DFT results

(111) Os2TaAl surface in Fm-3m, #225 | r2SCAN meta-GGA | surface energy per unit area 3.75 J/m2
(120) Lu2ZrO5 surface in P-1, #2 | r2SCAN meta-GGA | surface energy per unit area 0.98 J/m2